CeAgTlBr6 in P-31c; r2SCAN+rVV10; electric field gradient (EFG) Vzz at thallium nuclei: -0.57 ×10²¹ V/m²; Tl-site field-gradient asymmetry parameter: 0.00; electric field gradient (EFG) Vzz at silver nuclei: 0.43 ×10²¹ V/m²; Ag-site field-gradient asymmetry parameter: 0.00; electric field gradient (EFG) Vzz at bromine nuclei: -10.1 ×10²¹ V/m²; Br-site field-gradient asymmetry parameter: 0.49
Pb2SiS4 (lead thiosilicate) in P21/c; r2SCAN shifted to the HSE06 gap; static index of refraction (electronic only): 2.62; ion-clamped dielectric constant: 6.86; index of refraction at 589 nm: 2.82; long-wavelength birefringence: 0.098; birefringence Δn at 589 nm: 0.132; Vd: 9.9
In2FeTe3Se in P1; r2SCAN+rVV10 shifted to the HSE06 gap; principal refractive index at 589 nm (58° from a): 2.97; refractive index (589 nm, 24° from c): 3.15; refractive index n at 28° from [010] (λ = 589 nm): 3.23
Tl4Cd3F10 in I4/mmm; r2SCAN meta-GGA; energy above the convex hull: 15 meV/atom; cohesive energy of the solid: 3.40 eV atom⁻¹; calculated density: 7.36 g/cc; SOC-corrected formation energy: -2.152 eV atom⁻¹